{"compound": "bare (-111) surface of monoclinic HfO2", "system": "S atom (in ClOS; bonded to O and Cl, and to O of the surface) of reacted SOCl2 (split into ClOS (on Hf and O) and Cl (on Hf)), adsorbed at a surface density of 0.76 × 10¹⁴ per cm²", "method": "r²SCAN+rVV10", "remark": "other products may be lower", "r(S-O) [Å]": 1.46, "r(S-Cl) [Å]": 2.40, "r(S_ads–O_surf) [Å]": 1.53, "height above the topmost non-hydrogen atom of the adsorbate-free surface [Å]": 1.4}
{"compound": "trimethylsilylated α-cristobalite SiO2(101) (2.4 OSiMe3/nm², 2.4 OH/nm²)", "system": "S atom (bonded to O of the surface; accepting 2 H bonds from O) of adsorbed atomic S, adsorbed at a surface density of 0.61 × 10¹⁴ per cm²", "method": "r²SCAN+rVV10", "remark": "one of several forms of this termination; at best metastable, as a reacted form is lower", "r(S_ads–O_surf) [Å]": 1.81, "minimum H-to-acceptor distance in H-bonds accepted from oxygen donors [Å]": 2.16, "height above the topmost non-hydrogen atom of the adsorbate-free surface [Å]": -2.3}